First-principles data

HSE06-D3(BJ) predicts that the band of the torsion of OH bonded to Si (one mode per cell) at the reacting site before the step O-HfBr3* + H2S → O-HfBr2(SH)* + HBr (earlier: HfBr4 binds at O-H and loses Br as HBr) on SiO₂(101) (α-cristobalite, 4.9 single silanols/nm²) (1.6 nm² cell) (remark: not checked against measurements) has an infrared intensity (per cell, field normal to the surface) of 0.5 km/mol.